DFT results

RbBF₄ (rubidium fluoroborate) (I4̄2m)
functional: DFT (r2SCAN)
density: 2.71 g/cm³
energy above competing phases: 26 meV/atom
cohesive energy: 4.97 eV/atom

cubic GaMo₄S₈
functional: DFT (r2SCAN)
remark: the magnetic order is undecided
largest atomic moment: 0.18 μB
magnetisation: 0.05 T
lead of parallel spins over the best other order: 1 meV per magnetic atom

Ca₂Fe₃O₃S₂ (P4/mmm)
functional: DFT (r2SCAN)
magnetic moment: 0.33 μB per atom

Al₄BiSe₅ (P1)
functional: r²SCAN+rVV10
volume: 25.9 Å³ per atom

Li₂Pt(OH)₆ (lithium hexahydroxyplatinate) (P3̄)
functional: hybrid DFT (HSE06)
computed band gap: 4.61 eV

Ra2HgGe (Fm-3m)
functional: hybrid DFT (HSE06)
computed least direct gap: 0.55 eV

CrHfO₅Sc (Cc)
functional: DFT-PBE
density: 6.28 g/cm³
cohesive energy: 6.74 eV/atom

UMoIr6 (P4/mmm)
functional: DFT (r2SCAN)
density: 19.95 g/cm³
energy above competing phases: 82 meV/atom
cohesive energy: 7.16 eV/atom
states at Fermi level: 0.81 per eV per atom

K4Ti2Ta2O11 (Cm)
functional: r²SCAN+U
density: 4.78 g/cm³
energy above competing phases: 50 meV/atom

CsP₂S₆Tl (C2)
functional: r²SCAN+rVV10
volume: 26.6 Å³ per atom

Ag₂O₂Zn (C2/c)
functional: hybrid DFT (HSE06)
computed band gap: 1.38 eV

cubic Laves phase SrPd2 (Fd-3m)
functional: DFT (r2SCAN)
density: 8.23 g/cm³
cohesive energy: 3.99 eV/atom
states at Fermi level: 0.32 per eV per atom
expt.: density 8.474 g/cm³ (Cu2Mg type (C15))

BBe₂O₇PSr (Pc)
functional: DFT (r2SCAN)
volume: 10.3 Å³ per atom

AgBiSe₂ (silver bismuth diselenide) (P3̄m1)
functional: HSEsol
formation energy: -0.29 eV per atom

MnPRh (P4/nmm)
functional: r²SCAN+rVV10
density: 8.37 g/cm³
cohesive energy: 4.91 eV/atom
states at Fermi level: 0.391 per eV per atom

MnCr2VO8 (Imm2)
functional: r²SCAN+U
computed band gap: 0.00 eV